Computed values

Σ5 (210)[001] symmetric tilt grain boundary in fcc Cu, pulled along its normal at 0 K with the lateral lattice held, 30-site bicrystal 3.6 Å across at its narrowest with boundaries 12 Å apart by RPBE (remark: not checked against measurements) => change in the ideal tensile strength from the perfect crystal's (that being pulled the same way in its smallest cell) -13.9 %
bare α-Al2O3(0001), ordered monolayer of the thiol C12H23F3S (R-SH → RS* + H*, R = 12,12,12-trifluorododecyl, H* on a surface anion), 2.56 molecules per nm², 1 per cell by r2SCAN+rVV10 on rev-vdW-DF2 geometries (remark: not checked against measurements) => reaction energy per molecule relative to the uncoated surface and gas-phase molecules (negative = favorable) -2.42 eV
Ru_Ir in IrAl(110) (Al/Ir-terminated, site depth 0.3 Å) by RPBE on rescaled rev-vdW-DF2 geometries (remark: the same calculation in rev-vdW-DF2 missed its lab check on pure metals) => E_sub (Ru replacing Ir, solid Ru and Ir as references) 0.72 eV, ΔE_seg (this site minus the equivalent site at 4.4 Å depth) 0.57 eV
HfCl4 adsorbed on fluorinated MgO(111), with 13.1 bridging F per nm², coverage 1.09 per nm², intact by RPBE-D3//r2SCAN+rVV10 (remark: not checked against measurements) => ΔE_ads (negative means binding) -0.46 eV
the gas-phase dissociative ionization e⁻ + ReOF2 → ReF2⁺ + O + 2 e⁻ by ωB97M-V//ωB97X-D3(BJ) (remark: not checked against measurements) => thermochemical reaction threshold ΔE(0 K) 15.86 eV
wurtzite AlN, O_N–V_Al pair, charge -1, spin 1/2, about C1 symmetry, nucleus: N with 4 Al at 1.88 to 1.90 Å, 2.9 Å from the atom with the most spin by r2SCAN on HSE06 geometries => ¹⁴N quadrupole coupling constant e²qQ/h -0.04 MHz, site spin magnetisation (Voronoi-cell integration) 0.030 electrons
gas-phase dissociation disilazane → SiH3NH + SiH3 by r2SCAN-D4//ωB97X-D3(BJ) (remark: not checked against measurements) => bond cleavage energy at 0 K 4.29 eV
N on O's site in amorphous In-Ga-Zn oxide (In:Ga:Zn = 1:4:1), at an O site originally bonded to Ga at 1.81 Å, Ga at 1.91 Å, In at 2.12 Å, Fermi level at the conduction band minimum, against ½N2 and ½O2 by DFT-HSE06 (remark: a learned potential made the glass; not checked against measurements, and a related check on crystals missed; a single hole may be bound too weakly; one site in one model) => E_f (q = 0) 4.65 eV